Within DFT-PBEsol, trigonal Al₂Cu [P3̄m1] (ε_biax = +2% in the (0001) plane, all other strains zero) (remark: doubtful) is found to have an energy relative to the unstrained cell of 7.648 meV/atom. Within PET-MAD-S 1.6 (machine-learned potential), orthorhombic ScNbGa₂Sb₂ [Amm2] (ε_biax = +2.4% in the (001) plane, all other strains zero) is found to have an energy relative to the unstrained cell of 15.19 meV/atom and a mean in-plane stress, positive in tension of 4.754 GPa. Within PET-OMAD-S (machine-learned potential), rhombohedral ordered Ga₀.₅Al₁.₅O₃ [R3̄] (uniaxial strain ∥ [112̄0]: +1%) is found to have an energy relative to the unstrained cell of 0.976 meV/atom and a uniaxial stress, positive in tension of 3.551 GPa. hexagonal LiBaAs [P6̄m2] (biaxial ε∥ = +2.4%, (0001) plane) was studied in RPBE, where its energy relative to the unstrained cell equals 9.065 meV/atom and its mean in-plane stress, positive in tension equals 1.911 GPa. A sheet of HfS2 (-1.5% biaxial strain in its plane) was studied in PET-OMat-S (machine-learned potential), where its energy relative to the unstrained cell equals 5.512 meV/atom and its mean in-plane stress, positive in tension equals -1.552 N/m. Within MACE-MPA-0 (machine-learned potential), 1H-CaAlSi [P-6m2] (+1% biaxial strain in the (0001) plane) is found to have an energy relative to the unstrained cell of 2.526 meV/atom and a mean in-plane stress, positive in tension of 1.760 GPa. orthorhombic ordered Sn₀.₂₅Si₀.₇₅O₂ [Pmmm] (biaxial ε∥ = +1%, (001) plane) was studied in CHGNet 0.3.0 (machine-learned potential), where its energy relative to the unstrained cell equals 3.979 meV/atom and its mean in-plane stress, positive in tension equals 6.718 GPa. monoclinic ordered In₀.₅Ga₀.₅N [Cm] (uniaxial strain ∥ [001]: -4.5%) was studied in GFN1-xTB (tight binding), where its energy relative to the unstrained cell equals 10.00 meV/atom and its uniaxial stress, positive in tension equals -4.566 GPa. galena (lead(II) sulfide) [Fm3̄m] (uniaxial strain ∥ [110]: +4.5%) was studied in PET-OMAD-S (machine-learned potential), where its energy relative to the unstrained cell equals 7.057 meV/atom and its uniaxial stress, positive in tension equals 2.018 GPa. Within MEAM (force field), monoclinic Fe₃CoNi₈ [P2/m] (biaxial ε∥ = -1.5%, (010) plane) is found to have an energy relative to the unstrained cell of 4.730 meV/atom and a mean in-plane stress, positive in tension of -4.570 GPa. Within PET-OMat-S (machine-learned potential), wurtzite indium(III) arsenide [P6₃mc] (biaxial ε∥ = +0.5%, (112̄0) plane) is found to have an energy relative to the unstrained cell of 0.475 meV/atom and a mean in-plane stress, positive in tension of 0.488 GPa. trigonal In₃Al₃N₅P [P3m1] (biaxial ε∥ = +0.8%, (0001) plane) was studied in DFT-PBEsol (remark: doubtful), where its energy relative to the unstrained cell equals 0.704 meV/atom. trigonal HfGe₂SiO₈ [P3] (biaxial ε∥ = -1.2%, (0001) plane) was studied in DFT-PBE, where its energy relative to the unstrained cell equals 1.099 meV/atom and its mean in-plane stress, positive in tension equals -0.506 GPa. Within PET-MAD-S 1.6+D3(BJ) (machine-learned potential), berlinite aluminium phosphate [P3₁21] (biaxial ε∥ = +2%, (0001) plane) is found to have an energy relative to the unstrained cell of 2.191 meV/atom and a mean in-plane stress, positive in tension of 1.350 GPa. Within DFT (LDA), trigonal ScGe₂SbTe₅ [P3m1] (biaxial ε∥ = -2%, (0001) plane) is found to have an energy relative to the unstrained cell of 6.529 meV/atom and a mean in-plane stress, positive in tension of -1.934 GPa. Within MACE-MPA-0 (machine-learned potential), tetragonal Pt₃Fe [P4/mmm] (biaxial ε∥ = +1.2%, (001) plane) is found to have an energy relative to the unstrained cell of 4.010 meV/atom and a mean in-plane stress, positive in tension of 3.462 GPa. Hf3Zr2C4N [Cm] (-2% biaxial strain in the (100) plane) was studied in PET-OMat-S (machine-learned potential), where its energy relative to the unstrained cell equals 16.30 meV/atom and its mean in-plane stress, positive in tension equals -10.79 GPa. rhombohedral ordered Cd₀.₅Zn₀.₅Te₀.₅Se₀.₅ [R3m] (+2.4% [11̄00]/[0001] shear strain) was studied in PET-OMAD-S+D3(BJ) (machine-learned potential), where its energy relative to the unstrained cell equals 0.713 meV/atom and its shear stress equals 0.350 GPa. Within DFT-PBEsol, rhombohedral La₂ScAlO₆ [R3̄] (biaxial ε∥ = -2%, (0001) plane) is found to have an energy relative to the unstrained cell of 11.86 meV/atom and a mean in-plane stress, positive in tension of -7.810 GPa. Within DFT (LDA), AlSn [P-6m2] (-1.5% uniaxial strain along [0001]) (remark: doubtful) is found to have an energy relative to the unstrained cell of 2.412 meV/atom. Within PET-OMat-S (machine-learned potential), monoclinic ordered TiSi₀.₇₅Ge₀.₂₅ [P2/m] (biaxial ε∥ = +0.5%, (001) plane) is found to have an energy relative to the unstrained cell of 0.385 meV/atom and a mean in-plane stress, positive in tension of 0.778 GPa. beta-silicon nitride (biaxial ε∥ = -1.6%, (0001) plane) was studied in DFT-PBEsol, where its energy relative to the unstrained cell equals 9.294 meV/atom and its mean in-plane stress, positive in tension equals -9.011 GPa. In3GaSe3S [P3m1] (+3% biaxial strain in the (0001) plane) was studied in DFT (LDA), where its energy relative to the unstrained cell equals 12.52 meV/atom and its mean in-plane stress, positive in tension equals 2.423 GPa. orthorhombic ordered Cd₀.₅Zn₀.₅Se₀.₅S₀.₅ [Pmm2] (biaxial ε∥ = -2%, (001) plane) was studied in DFT-PBE, where its energy relative to the unstrained cell equals 4.199 meV/atom and its mean in-plane stress, positive in tension equals -1.268 GPa. AlBAs2 [R3m] (+1.2% uniaxial strain along [1-100]) was studied in PET-MAD-S 1.6 (machine-learned potential), where its energy relative to the unstrained cell equals 1.194 meV/atom and its uniaxial stress, positive in tension equals 1.742 GPa. SnZnS2 [R3m] (+2.4% biaxial strain in the (0001) plane, other dimensions held) was studied in rev-vdW-DF2, where its energy relative to the unstrained cell equals 8.816 meV/atom. Within PET-OMAD-S (machine-learned potential), trigonal Pb₂SnNb₃O₉ [P3̄m1] (biaxial ε∥ = +0.8%, (0001) plane) is found to have an energy relative to the unstrained cell of 0.807 meV/atom and a mean in-plane stress, positive in tension of 1.242 GPa. orthorhombic V₂W₂CN₃ [Pmm2] (biaxial ε∥ = +1%, (001) plane) was studied in MACE-MPA-0 (machine-learned potential), where its energy relative to the unstrained cell equals 3.864 meV/atom and its mean in-plane stress, positive in tension equals 6.431 GPa. monoclinic ordered ZnGa₀.₅Al₁.₅O₄ [Cm] (uniaxial strain ∥ [001]: -1%) was studied in DFT-PBE, where its energy relative to the unstrained cell equals 0.546 meV/atom and its uniaxial stress, positive in tension equals -1.569 GPa. A 2D sheet of ordered W₀.₅Mo₀.₅S₂ (in-plane uniaxial ε = +1.5%, ⊥ shortest lattice translation) was studied in GFN1-xTB (tight binding), where its energy relative to the unstrained cell equals 2.632 meV/atom and its uniaxial stress, positive in tension equals 1.691 N/m. cubic SrTiO3 [Pm-3m] (-1.6% biaxial strain in the (001) plane) was studied in DFT-PBEsol, where its energy relative to the unstrained cell equals 8.031 meV/atom and its mean in-plane stress, positive in tension equals -6.888 GPa. Within DFT-PBE, tetragonal ordered Mg₀.₅Zn₀.₅O [P4̄m2] (biaxial ε∥ = -1.2%, (100) plane) is found to have an energy relative to the unstrained cell of 2.513 meV/atom and a mean in-plane stress, positive in tension of -2.530 GPa.